Calculated properties

## tetragonal Li5Al3B2Te10 (space group I-4)
B3LYP results
calculated SOC-corrected band gap: 3.02 eV
ΔE vs. competing phases: 90 meV atom⁻¹